First-principles data

formula; case; theory; remark; result
reaction Mo(CH2CHCH2)Cp(CO)2* → Mo(CH2CHCH2)Cp(CO)* + CO* on Mo(110) precovered with 4.6 H per nm²; 1.75 nm² cell; rev-vdW-DF2; this method missed its lab check on clean surfaces' barriers; "apparent activation barrier, referenced to the gas-phase reactant -4.75 eV; TS energy shift, covered minus clean surface, gas-referenced 0.05 eV"
reaction Rh(C2H4)2(Cp)* → Rh(cyclo[CCHCHCHCH])(C2H4)2* + H* on Rh(211) precovered with 15.7 H per nm²; 1.78 nm² cell; optB88-vdW//rev-vdW-DF2; "the same calculation in rev-vdW-DF2 missed its lab check on clean surfaces' barriers; any barrier to entering the layer is left out"; apparent activation barrier, referenced to the gas-phase reactant -0.38 eV
reaction Ru(tmm)(CO)3* → Ru(CH2C(CH)CH2)(CO)3* + H* on Ru/Si-terminated CsCl-type RuSi(110) precovered with 2.4 tmm per nm²; 1.7 nm² cell, tmm: trimethylenemethane; RPBE//rev-vdW-DF2; -; "apparent activation barrier, referenced to the gas-phase reactant 2.59 eV; TS energy shift, covered minus clean surface, gas-referenced 0.90 eV"
Br loss from SiH2Br2* to give SiH2Br* and Br* on the Si-terminated (10-11) facet of hexagonal-phase MoSi2; -; RPBE//rev-vdW-DF2; "the saddle is mainly another motion than the bond's breaking; further bonds break past the saddle"; apparent activation barrier, referenced to the gas-phase reactant 0.50 eV
the reaction Ni(iPr-amd)2* → Ni(CH3CH(CH2)NC(CH3)NCH(CH3)CH3)(iPr-amd)* + H* on Al/Ni-terminated NiAl(110) precovered with 8.5 H per nm²; 1.64 nm² cell, iPr-amd: N,N'-diisopropylacetamidinate; r²SCAN+rVV10//rev-vdW-DF2; "the same calculation in rev-vdW-DF2 missed its lab check on clean surfaces' barriers; any barrier to entering the layer is left out"; apparent activation barrier, referenced to the gas-phase reactant 0.12 eV
the reaction Ir(EtCp)(cod)* → Ir(cyclo[C(CHCH3)CHCHCHCH])(cod)* + H* on Ir(111) precovered with 7.4 O per nm²; 1.61 nm² cell, cod: 1,5-cyclooctadiene; optB88-vdW//rev-vdW-DF2; the same calculation in rev-vdW-DF2 missed its lab check on clean surfaces' barriers; apparent activation barrier, referenced to the gas-phase reactant -0.31 eV
HF* dissociation into F* and H* on CO-covered Ru(0001) (CO coverage 3.9 nm⁻²); 1.02 nm² cell; r²SCAN+rVV10//rev-vdW-DF2; "the same calculation in rev-vdW-DF2 missed its lab check on clean surfaces' barriers; any barrier to entering the layer is left out"; apparent activation barrier, referenced to the gas-phase reactant 0.00 eV
the reaction cyclo[CH2CH2CH2CH2CHCH]* → cyclo[CH2CH2CH2CHCHCH]* + H* on Si-terminated Mo3Si(110); -; RPBE//rev-vdW-DF2; -; apparent activation barrier, referenced to the gas-phase reactant 1.15 eV
elementary step SiClF3* + * → SiClF2* + F* on NiSi2(111) with Si termination; -; RPBE//rev-vdW-DF2; -; apparent activation barrier, referenced to the gas-phase reactant 1.37 eV
AlH2F* → AlHF* + H* on Al/Ir-terminated IrAl(110); -; r²SCAN+rVV10//rev-vdW-DF2; the same calculation in rev-vdW-DF2 missed its lab check; apparent activation barrier, referenced to the gas-phase reactant -4.02 eV
reaction Al(CH3CH(CH2)CH3)2(CH3)* → Al(CH3CH(CH2)CH3)(CH3)* + CH3CH(CH2)CH3* on Al-terminated Al3Ta(110); -; RPBE//rev-vdW-DF2; "the saddle has no imaginary mode on a rigid slab; the path may not begin at the reactant's pose"; apparent activation barrier, referenced to the gas-phase reactant 0.26 eV
reaction Sc(Me-amd)Cp2* → Sc(cyclo[CCHCHCHCH])(Me-amd)(Cp)* + H* on Al/Sc-terminated Al3Sc(111); Me-amd: N,N'-dimethylacetamidinate; RPBE//rev-vdW-DF2; a lower path, on which other bonds change too, may exist; apparent activation barrier, referenced to the gas-phase reactant 1.52 eV
the reaction SiH2Cl2* → SiH2Cl* + Cl* on Si-terminated C49-TiSi2(021) (axes a < c < b); -; RPBE//rev-vdW-DF2; DFT didn't follow the whole path; apparent activation barrier, referenced to the gas-phase reactant 0.99 eV
SiCl3N(C(CH3)(NCH(CH3)2))(CH(CH3)2)* → SiCl2N(C(CH3)(NCH(CH3)2))(CH(CH3)2)* + Cl* on Si-terminated CoSi2(111); -; r²SCAN+rVV10//rev-vdW-DF2; the same calculation in rev-vdW-DF2 missed its lab check; apparent activation barrier, referenced to the gas-phase reactant 0.69 eV
SiH2Cl2* → SiHCl2* + H* on Co-precovered Co/Si-terminated CoSi(100) (20.5 Co/nm²); 1.17 nm² cell; optB88-vdW//rev-vdW-DF2; "the same calculation in rev-vdW-DF2 missed its lab check on clean surfaces' barriers; the saddle is mainly another motion than the bond's breaking; further bonds break past the saddle"; apparent activation barrier, referenced to the gas-phase reactant -0.65 eV
reaction CH3C(CH2)CH3* → CH3C(CH2)CH2* + H* on Al-terminated RuAl(100) precovered with 1.9 tmm per nm²; 1.07 nm² cell, tmm: trimethylenemethane; r²SCAN+rVV10//rev-vdW-DF2; "the same calculation in rev-vdW-DF2 missed its lab check on clean surfaces' barriers; any barrier to entering the layer is left out"; apparent activation barrier, referenced to the gas-phase reactant 0.49 eV